Compound, Space group, System, Functional, Remark, Result
clean (100)-oriented TiN surface, -, "N atom (in C2H6N; bonded to 2 C, and to Ti of the surface) of the adsorbed product of the step SiH(NMe2)3 → SiH(NMe2)2* + NMe2*, coverage 0.86 × 10¹⁴ cm⁻²", r2SCAN ΔSCF on r2SCAN+rVV10 geometries, "its lab check passed, but had no case like this; the program warned about the relaxation's electronic state; the product may have lower forms", "core-level N 1s binding energy (from the Fermi level, calibrated to one measured line) 397.81 eV; core-level N 1s binding-energy shift (relative to the substrate's own line) 0.59 eV; initial-state part of the N 1s shift (relative to the substrate's own line) -0.37 eV; final-state (screening) part of the N 1s shift (relative to the substrate's own line) 0.96 eV"
GaP, F-43m, "P primary knock-on atom (PKA), struck atom bonded to 4 Ga, 15.7 eV transferred, single event, 144 atoms per cell, 0 K, initial momentum along [1 0.08 0.09], 55° off the direction to a bonded atom, Ga lying 4.3 Å downrange at a lateral offset of 1.4 Å", r2SCAN molecular dynamics, -, distance of the struck atom from its site (at 435.12 fs) 4.12 Å; distance of the struck atom from its site (at 654.26 fs) 4.37 Å
gas-phase dissociative ionization e⁻ + Te(NEt2)(OH) → Te(OH)⁺ + NEt2 + 2 e⁻, -, -, PBE0-D3(BJ)//ωB97X-D3(BJ), not checked against measurements, thermochemical threshold energy at 0 K 10.47 eV
TiTaN2, I41/amd, "Ga-on-Ta substitution, alloy with an ordered atomic arrangement", PBEsol on r2SCAN geometries, not checked against measurements, solution energy (against bulk Ga and bulk Ta) 2.73 eV
protonolysis reaction Al(C2H5)(CH3O)2(g) + CH3OH(g) → Al(CH3O)3(g) + C2H6(g), -, -, transition-state theory with Eckart tunneling on PBE0-D3(BJ)//ωB97X-D3(BJ), "the same calculation in ωB97M-V missed its lab check on rates; overstated, as the saddle lies below the reactants", "log10 of the rate constant in cm³ molecule⁻¹ s⁻¹ (100 °C, high-pressure limit) -12.1; log10 of the rate constant in cm³ molecule⁻¹ s⁻¹ (200 °C, high-pressure limit) -12.6; log10 of the rate constant in cm³ molecule⁻¹ s⁻¹ (300 °C, high-pressure limit) -13.0; log10 of the rate constant in cm³ molecule⁻¹ s⁻¹ (400 °C, high-pressure limit) -13.2"
hexagonal BN, -, "N-on-B antisite defect, at the measured lattice, charge +1, spin 1/2, about D3h symmetry, nucleus: B with 3 N at 1.44 to 1.45 Å, 4.41 Å from the atom with the most spin, mean of 6 alike", hybrid DFT (HSE06), -, quadrupole coupling eQVzz/h of ¹¹B 3.72 MHz; field-gradient asymmetry η 0.01; net spin on the atom (in its Voronoi cell) 0.000 electrons
bromine-passivated Ge(100)-2×1 surface with one bromine atom on each dimer atom, -, "etch step (*Ge)2(*GeBr)GeBr + HF(g) → (*Ge)2(*GeBr)GeF + HBr(g) (HF replacing Br), supercell cross-section 1.28 nm²", r2SCAN+rVV10, this method missed its lab check on barriers, "activation barrier (from the adsorbed state) 1.18 eV; transition-state energy (relative to the separated reactants) 0.87 eV; reverse barrier (from the adsorbed products) 0.59 eV; overall barrier (largest rise from any state to a later one, desorption included) 1.18 eV"
"a rearranged form of hydroxylated tetragonal SrTiO3(001), SrO-ended, with OH that bridge two Sr and lattice OH, after replacing 5.0 OH per nm² by Cl", -, 1.21 nm² cell, r2SCAN+rVV10, "a rebuilt layer, which a real surface needn't reach", mean Bader charge (added Cl bonded to 2 Sr) -0.82 e; mean Cl-Sr bond length (added Cl bonded to 2 Sr) 2.861 Å
amorphous TaC with one added Zr atom, -, "initial guess: largest voids, structure relaxed, mean across sites", PBEsol on r2SCAN geometries, "the same calculation in r2SCAN missed its lab check; a learned potential made the glass; an estimate, as the glass settled further at some sites; the glass settled further at some sites; single hops understate the barrier to diffusion", solution energy at the easiest hop's saddle (against bulk Zr) 0.31 eV
"P42/nmc Hf0.5Zr0.5O2 containing 12.5 cation% Gd, 6.25 cation% Si and compensating vacancies on 3.12% of O sites", -, "stress-free, Hf13Zr13Gd4Si2O62 SQS supercell, one configuration", r2SCAN+rVV10, "the tetragonal cell is distorted, and is tetragonal only on average", mean Bader charge of Si 3.32 e
"amorphous multicomponent oxide with In, Ga and Zn cations in a mole ratio of 1:3:2", -, "In atom (with a share of the trapped electrons; neighbours O at 2.17, 2.24, 2.31, 2.40 and 2.61 Å; nearest metal Zn at 2.62 Å; 2.95 Å from the defect) at interstitial H (charge -1; as a hydroxyl; nearest metals Zn at 2.4 Å, Ga at 2.4 Å, In at 2.7 Å, Zn at 2.8 Å and Zn at 2.8 Å)", LAK on r2SCAN geometries, "such values missed their lab check, which had only other elements; a learned potential made the glass; metals trap two of the electrons, and in HSE06 such forms are almost never as stable as charge +1", quadrupole coupling C_Q of ¹¹⁵In -343 MHz; field-gradient asymmetry η 0.67
A-La2O3, -, "F–Si defect pair (F_O–Si_La), charge +1, spin 1/2, on the O site with 6 La at a mean 2.73 Å, about C1 symmetry, nucleus: F with 5 La at 2.55 to 2.89 Å, part of the defect, 2.73 Å from the atom with the most spin", PBEsol on HSE06 geometries, this charge is never the stable one; the cell is far too small for this state, net spin on the atom (in its Voronoi cell) 0.002 electrons
bare wurtzite ZnO(10-10), -, "ordered monolayer of the phosphonic acid C6H7O3P (R-PO(OH)2 → RPO3H* + H*, R = phenyl, H* on a surface anion), 2.98 molecules per nm², 1 per cell", optB88-vdW on rev-vdW-DF2 geometries, not checked against measurements, "reaction energy per molecule (from the uncoated surface and the gas, negative if favourable) -3.76 eV"
the reaction Cu(P(CH3)3)(acac)* → Cu(P(CH3)3)* + acac* on Al-terminated θ-CuAl2(001) precovered with 8.2 O per nm², -, "1.83 nm² cell, acac: acetylacetonate", harmonic transition-state theory on r2SCAN+rVV10//rev-vdW-DF2, the same calculation in rev-vdW-DF2 missed its lab check on clean surfaces' barriers; the surface itself rearranges; the layer rearranges into a lower form than its reference; it may split as it lands; the layer has a lower arrangement that the search missed; the saddle has no imaginary mode on a rigid slab; counts from the reactant's rearranged layer; the search may have missed a lower arrangement of the layer; the saddle is mainly another motion than the bond's breaking, log10 of the forward rate constant in s⁻¹ (200 °C) 10.8; log10 of the forward rate constant in s⁻¹ (300 °C) 11.1; log10 of the forward rate constant in s⁻¹ (400 °C) 11.3
sphalerite-type CdTe, -, "Os-on-Cd substitution, spin magnetic moments of 1 and 2 μB in charge states +1 and 0, respectively", hybrid DFT (HSE06), the spin is unsure; such values missed their lab check, emission width at 0 K (electron capture at charge +1) 0.11 eV; emission width at 0 K (hole capture at charge 0) 0.10 eV
2H-WSe2, -, "N–Re defect pair (N_Se–Re_W), 2H polytype, at the measured lattice, charge 0, Cs symmetry, local vibrational mode: the highest of 4", RPBE, -, harmonic wavenumber 557 cm-1